Simulation summary

At the B3LYP-D4/C-PCM level, the first transition state in the aqueous cleavage of the Sn-O bond of Sn(OH)3-OZn(OH)(H2O)2 (a cluster model of an oxide of In, Ga, Zn or Sn, such as IGZO or ITO) by F⁻ (3 further explicit waters, etchant at 1 mol/L, a path on which the metal first binds the new group; at this point: Sn-F forms) shows a tin–oxygen separation along the bond to the leaving group of 2.094 Å, a magnitude of the imaginary wavenumber of 90 1/cm, a d(Sn–F) of the forming bond of 3.030 Å and an entering group–reaction centre–leaving group angle of 77 deg.
According to B3LYP-D4/C-PCM, the first intermediate in the aqueous cleavage of the Sn-O bond of Sn(OH)3-OZn(OH)(H2O)2 (a cluster model of an oxide of In, Ga, Zn or Sn, such as IGZO or ITO) by H2O2 (keeping its O-O bond) (3 further explicit waters, etchant at 1 mol/L, a path on which the metal first binds the new group; at this point: with the bond whole and a new group other than water on the metal) has a tin–oxygen separation along the bond to the leaving group of 2.140 Å.
According to ωB97X-D3(BJ), gaseous SnOCl (name: chlorooxotin) has a Sn–O separation of 1.986 Å, a Sn–Cl separation of 2.346 Å and a Cl–Sn–O valence angle of 93 deg.
At the B3LYP-D4/C-PCM level, the third intermediate in the aqueous cleavage of the Sn-O bond of Sn(OH)3-OSn(OH)3 (a cluster model of SnO2) by HF2⁻ (1 further explicit water, etchant at 1 mol/L, a path on which the metal first binds the new group; at this point: with the bond whole and a new group other than water on the metal) shows a tin–oxygen separation along the bond to the leaving group of 2.113 Å.
According to ωB97X-D3(BJ), gaseous Sn(OtBu)3 (name: tris(tert-butoxo)tin) has a center–ligand internuclear distance R(Sn–O) of 1.972 Å and an O–Sn–O interatomic angle of 106 deg.
According to B3LYP-D4/C-PCM, the first intermediate in the aqueous cleavage of the Sn-O bond of Sn(OH)3-OGa(OH)2(H2O) (a cluster model of an oxide of In, Ga, Zn or Sn, such as IGZO or ITO) by oxalic acid (3 further explicit waters, etchant at 1 mol/L, a path on which the metal first binds the new group; at this point: with the bond whole and a new group other than water on the metal) has a tin–oxygen separation along the bond to the leaving group of 2.115 Å.
At the B3LYP-D4/C-PCM level, the third transition state in the aqueous cleavage of the Sn-O bond of Sn(OH)3-OGa(OH)2(H2O) (a cluster model of an oxide of In, Ga, Zn or Sn, such as IGZO or ITO) by HF with H3O⁺ (3 further explicit waters, etchant at 1 mol/L, its parts already together, a path on which the metal first binds the new group; at this point: Sn-O breaks) shows a tin–oxygen separation along the bond to the leaving group of 3.301 Å and a magnitude of the imaginary wavenumber of 94 1/cm.
According to ωB97X-D3(BJ), gaseous Sn(O)Me2⁺ (doublet, cation of: dimethyloxotin) (remark: the ion is at best metastable) has a Sn–O separation of 1.940 Å, a center–ligand internuclear distance R(Sn–C) of 2.096 Å, a C–Sn–C interatomic angle of 138 deg and a C–Sn–O valence angle of 111 deg.